We ran r2SCAN+SOC on a (100)-oriented Ca2 In1 Pt2 surface (C2/c) (slab thickness = 4.8 Å) and found that its E_vac − EF is 3.05 eV.
We ran SOGGA on a (11-20)-oriented Rh1 Ru5 surface (P-6m2) (slab thickness = 5.4 Å) and found that its E_vac − EF is 4.58 eV.
We ran hybrid DFT (HSE06) on the (10-10) surface of InTeS2 (R-3m) (5.4 Å film) and found that its E_vac − EF is 5.26 eV.
When a (110)-oriented Rh1 Sn1 Te1 surface (P21/c) (slab thickness = 8.8 Å) is calculated with vdW-DF3-opt2, the E_vac − EF is 4.91 eV.
We ran DFT (PBEsol) on the (100) surface of Mg2LaSnGe (I4mm) (6.6 Å film) and found that its E_vac − EF is 3.76 eV.
We ran vdW-DF-C09 on a (101)-oriented Ba1 Cu1 Mg1 surface (P4/nmm) (slab thickness = 7.8 Å) and found that its E_vac − EF is 2.45 eV.
When a thin film exposing the (110) face of As1 Sn3 Te2 (approximately 12 Å thick, indexed in the ordered unit cell, with Ti on the outermost Sn sites) is calculated with DFT (PBEsol), the E_vac − EF is 3.99 eV.
We ran HLE17 on a (110)-oriented Al1 Cu1 Ir1 Nb1 surface (F-43m) (slab thickness = 8.7 Å) and found that its E_vac − EF is 4.83 eV.
We ran DFT (PBEsol) on a (001)-oriented Nb2 Sn3 surface (Cmce) (slab thickness = 14.2 Å) and found that its E_vac − EF is 4.32 eV.
We ran optB88-vdW on a (110)-oriented Au3 Cu1 Hf2 surface (P4mm) (slab thickness = 9.8 Å) and found that its E_vac − EF is 4.69 eV.
When a (100)-oriented P1 Ru1 Sr1 surface (P4/nmm) (slab thickness = 10.0 Å) is calculated with DFT (PBEsol), the E_vac − EF is 3.36 eV.
When a (100)-oriented Ga2 Ni2 Sr1 surface (P4/nmm) (slab thickness = 8.4 Å) is calculated with OFR2, the E_vac − EF is 3.48 eV.